According to GFN1-xTB (tight binding), AlGaIn2N4 (Cm) (+0.75% uniaxial strain along [100]) has an energy relative to the unstrained cell of 0.139 meV/atom and a uniaxial stress, positive in tension of 0.744 GPa.

According to PET-OMat-S+D3(BJ) (machine-learned potential), MoWSe4 (P-6m2) (+1.6% biaxial strain in the (0001) plane, other dimensions held) has an energy relative to the unstrained cell of 6.991 meV/atom and a mean in-plane stress, positive in tension of 3.409 GPa.

At the SevenNet-l3i5 (machine-learned potential) level, AlInO3 (R3c) (+4.5% biaxial strain in the (0001) plane) shows an energy relative to the unstrained cell of 52.99 meV/atom and a mean in-plane stress, positive in tension of 16.81 GPa.

At the DFT-r2SCAN level, Sn3GeTe3Se (R3m) (-2% biaxial strain in the (0001) plane) shows an energy relative to the unstrained cell of 3.461 meV/atom and a mean in-plane stress, positive in tension of -0.850 GPa.

According to DFT (LDA), SnSi2O6 (C2) (+2% uniaxial strain along [100], other dimensions held) has an energy relative to the unstrained cell of 0.521 meV/atom and a uniaxial stress, positive in tension of 0.986 GPa.

At the SevenNet-l3i5 (machine-learned potential) level, V2Ti2HfN5 (Immm) (+1.5% shear strain between [100] and [001]) shows an energy relative to the unstrained cell of 0.923 meV/atom and a shear stress of 1.998 GPa.

At the MACE-MPA-0 (machine-learned potential) level, NbTaLi2O6 (R-3) (+2% biaxial strain in the (10-10) plane) shows an energy relative to the unstrained cell of 8.188 meV/atom and a mean in-plane stress, positive in tension of 5.859 GPa.

According to DFT-PBE, Sn2CuAg5 (Pmm2) (-3% biaxial strain in the (100) plane, other dimensions held) (remark: doubtful) has an energy relative to the unstrained cell of 20.50 meV/atom.